First-principles data

1. monoclinic hafnium oxide in P2_1/c, rhodium substituting for hafnium, charge +1, spin 1, about C1 symmetry, nucleus: O with 1 Rh at 2.09 Å and 3 Hf at 2.17 to 2.30 Å, 2.09 Å from the atom with the most spin: r2SCAN on HSE06 geometries quadrupolar coupling constant χ of oxygen-17 -4.20 MHz, atomic spin population (Voronoi partitioning) 0.021 electrons
2. sapphire (alumina), yttrium substituting for aluminum next to zinc substituting for aluminum, charge +1, spin 1, about C1 symmetry, nucleus: O with 4 Al at 1.88 to 2.04 Å, 2.45 Å from the atom with the most spin: r2SCAN on HSE06 geometries quadrupolar coupling constant χ of oxygen-17 -1.16 MHz, atomic spin population (Voronoi partitioning) 0.160 electrons
3. rutile germanium dioxide, silicon substituting for germanium next to a germanium monovacancy, charge -2, spin 1, about C1 symmetry, nucleus: O with 1 Si at 1.80 Å and 1 Ge at 1.93 Å, 4.16 Å from the atom with the most spin: r2SCAN on HSE06 geometries (remark: the sign means little, as η is near 1) quadrupolar coupling constant χ of oxygen-17 -11.7 MHz
4. ordered Hf0.5Zr0.5O2 in Pc, carbon substituting for oxygen next to nitrogen substituting for oxygen, polar orthorhombic phase, Hf and Zr in alternate (001) planes, charge 0, spin 1/2, on the O site with 2 Hf and 2 Zr at a mean 2.19 Å and the O site with 2 Hf and 2 Zr at a mean 2.19 Å, about C1 symmetry, nucleus: O with 2 Zr at 2.03 to 2.18 Å and 1 Hf at 2.10 Å, 2.73 Å from the atom with the most spin: r2SCAN on HSE06 geometries quadrupolar coupling constant χ of oxygen-17 1.36 MHz, atomic spin population (Voronoi partitioning) 0.030 electrons
5. baddeleyite (zirconia), carbon substituting for oxygen next to hafnium substituting for zirconium, charge +1, spin 1/2, on the O site with 3 Zr at a mean 2.09 Å, about C1 symmetry, nucleus: O with 3 Zr at 2.05 to 2.15 Å, 2.75 Å from the atom with the most spin: DD-PBE0 on HSE06 geometries (remark: the sign means little, as η is near 1) quadrupolar coupling constant χ of oxygen-17 0.49 MHz
6. zircon-type hafnium silicate, lanthanum substituting for hafnium, charge +1, spin 1, about C1 symmetry, nucleus: O with 1 Si at 1.60 Å, 1 Hf at 2.12 Å and 1 La at 2.44 Å, 2.42 Å from the atom with the most spin: r2SCAN on HSE06 geometries (remark: the defect's images may have set the spin's place) quadrupolar coupling constant χ of oxygen-17 3.48 MHz, atomic spin population (Voronoi partitioning) 0.100 electrons
7. alpha-quartz silica, nitrogen substituting for oxygen next to zirconium substituting for silicon, charge +2, spin 1/2, about C1 symmetry, nucleus: O with 2 Si at 1.58 to 1.64 Å, 2.75 Å from the atom with the most spin: r2SCAN on HSE06 geometries quadrupolar coupling constant χ of oxygen-17 -5.09 MHz, atomic spin population (Voronoi partitioning) 0.025 electrons
8. β-Ga2O3 in C2/m, In on Ga's site next to Mg on Ga's site, charge +1, spin 1, on the Ga site with 6 O at a mean 2.00 Å and the Ga site with 6 O at a mean 2.00 Å, about C1 symmetry, nucleus: O with 2 Ga at 1.91 to 2.10 Å and 1 Mg at 2.12 Å, 3.17 Å from the atom with the most spin: r2SCAN on HSE06 geometries quadrupolar coupling constant χ of oxygen-17 -11.5 MHz, atomic spin population (Voronoi partitioning) 0.750 electrons
9. cubic yttrium oxide in Ia-3, zirconium substituting for yttrium, charge 0, spin 1/2, on the Y site with 6 O at a mean 2.28 Å, about C3 symmetry, nucleus: O with 4 Y at 2.25 to 2.32 Å, 5.75 Å from the atom with the most spin, mean of 3 alike: r2SCAN on HSE06 geometries quadrupolar coupling constant χ of oxygen-17 -1.09 MHz, atomic spin population (Voronoi partitioning) 0.002 electrons